DFT results

We ran r2SCAN meta-GGA on Ta2Os [I4/mmm] and found that its enthalpy of formation is -0.35 eV per atom.
When KWB3O8 [P1] is calculated with r2SCAN meta-GGA, the enthalpy of formation is -2.46 eV per atom.